Calculated properties

slab model of the orthorhombic Pca21 Hf0.5Zr0.5O2 (010) surface (free-standing, 2 cation layers), polar axis c, Hf and Zr in alternate planes, bare by HSE06 on r2SCAN+rVV10 geometries (remark: not checked against measurements; it may have no barrier to the lower form; only metastable) => surface energy (mean of both faces) 1.66 J/m2
free-standing (112) slab of tetragonal (P42/nmc) HfO2 with 8 cation layers, indexed on a 3.6 × 3.6 × 5.2 Å cell, at +3% biaxial strain, bare by r2SCAN+rVV10 (remark: not checked against measurements; it may have no barrier to the lower form; only metastable) => surface energy (mean of both faces, relative to the equally strained crystal) 1.97 J/m2, energy relative to the bulk monoclinic (P21/c) phase without strain 767.4 meV per cation, energy above the lowest structure found for this film 82 meV per cation
cubic TiN (titanium mononitride) in #225, (223) slab, unreconstructed, vicinal to Ti-ended (111), second lowest-energy edge termination in PBEsol at midway chemical potentials, whose least coordinated atom is Ti with 3 neighbours, with 0.33 more N atoms per period than the crystal and its terraces would have by RPBE on rescaled PBEsol geometries (remark: not checked against measurements) => surface energy (chemical potentials midway between the pure elements' limits) 2.90 J/m2
cubic Co (cobalt) in #225, (221) slab, unreconstructed, vicinal to (111) by GGA-PBEsol (remark: not checked against measurements) => surface energy 2.78 J/m2; vs experimental value: Co (Fm-3m): mean surface energy 2.282 J/m² (high temperature, near melting point)
a free-standing (010) film of 6 cation layers cut from non-polar orthorhombic (Pbcn) ZrO2, indexed on a 5.0 × 5.6 × 5.2 Å cell, with 1 H2O taken up on each face per 26 Å² cell by r2SCAN+rVV10 (remark: this method missed its lab check; the Pbcn crystal isn't quite a minimum; it may have no barrier to the lower form; only metastable) => surface energy (mean of both faces, relative to the crystal and free H2O at 0 K) 0.74 J/m2